At the optB88-vdW//rev-vdW-DF2 level, Mo((CH3)3CN)2Cl2 adsorbed on Mo(110) precovered with 6.8 Cl per nm² (1.75 nm² cell) (remark: the same calculation in rev-vdW-DF2 missed its lab check on clean surfaces; a ligand has nearly left the adsorbed molecule; an adsorbed state may be short-lived; it may split as it lands) shows an adsorption energy penalty vs. the clean surface (positive = weaker binding) of 3.54 eV.

At the rev-vdW-DF2 level, Al(CH3)3 adsorbed on Al-terminated θ-CuAl2(001) precovered with 2.2 Me-amd per nm² (1.83 nm² cell, Me-amd: N,N'-dimethylacetamidinate) (remark: this method missed its lab check on clean surfaces; the layer has a lower arrangement that the search missed; the clean surface's cell may differ in width) shows an adsorption energy penalty vs. the clean surface (positive = weaker binding) of -0.15 eV.

According to RPBE//rev-vdW-DF2, Ni(dmap)2 adsorbed on Ni/Si-terminated NiSi(111) precovered with 7.8 Ni per nm² (1.54 nm² cell, dmap: 1-dimethylamino-2-propoxide) (remark: the same calculation in rev-vdW-DF2 missed its lab check on clean surfaces; an adsorbed state may be short-lived; the clean surface was searched harder than the layer; it binds differently on the clean surface) has an adsorption energy penalty vs. the clean surface (positive = weaker binding) of 1.79 eV.

At the optB88-vdW//rev-vdW-DF2 level, CH3CH2O adsorbed on an Ir(111) slab already carrying 2.5 Me-amd per nm² (1.61 nm² cell, Me-amd: N,N'-dimethylacetamidinate) (remark: the same calculation in rev-vdW-DF2 missed its lab check on clean surfaces; the clean surface's cell may differ in width) shows an adsorption energy penalty vs. the clean surface (positive = weaker binding) of -0.06 eV.

According to r²SCAN+rVV10//rev-vdW-DF2, HCO on Ru(0001) with 1.3 DMBD nm⁻² preadsorbed (1.59 nm² cell, dmbd: 2,3-dimethylbutadiene) (remark: the same calculation in rev-vdW-DF2 missed its lab check on clean surfaces; an adsorbed state may be short-lived; the clean surface's cell may differ in width) has an adsorption energy penalty vs. the clean surface (positive = weaker binding) of 0.07 eV.

According to rev-vdW-DF2, Si2H6 adsorbed on Si-terminated CoSi2(111) precovered with 4.0 (Cp) per nm² (1.49 nm² cell) (remark: this method missed its lab check on clean surfaces; the layer has a lower arrangement that the search missed; the clean surface's cell may differ in width) has an adsorption energy penalty vs. the clean surface (positive = weaker binding) of -0.06 eV.

At the rev-vdW-DF2 level, CH3 on Co/Si-terminated CoSi(100) at an EtCp precoverage of 1.9 per nm² (1.56 nm² cell) (remark: this method missed its lab check on clean surfaces; the clean surface's cell may differ in width) shows an adsorption energy penalty vs. the clean surface (positive = weaker binding) of 0.06 eV.

According to RPBE//rev-vdW-DF2, Al(CH3)2 adsorbate on the Al-terminated (100) surface of RuAl precovered with 2.5 C₂H₅C₅H₄ per nm² (1.61 nm² cell) (remark: the same calculation in rev-vdW-DF2 missed its lab check on clean surfaces; the layer rearranges into a higher form than its reference, and a lower one may exist; an adsorbed state may be short-lived; the search may have missed a lower arrangement of the layer; the clean surface's cell may differ in width) has an adsorption energy penalty vs. the clean surface (positive = weaker binding) of 1.39 eV.